Simulation summary

| compound | symmetry | case | theory | result |
|---|---|---|---|---|
| SnGe6 | P-1 | - | HISS | calculated largest spacing between adjacent energy levels near the Fermi level 0.551 eV; calculated HOMO-LUMO energy gap ΔEHL 0.551 eV |
| (101̄0) ScGaN₂ surface | R3̄m, No. 166 | 3.6-Å-thick slab | HSE06 hybrid DFT | ionization potential 4.70 eV |